Task: estimate the evGW0@PBEsol result for CsBaF3 (space group No. 161).
Answer: calculated smallest valence-to-conduction band gap at the same k-point 9.203 eV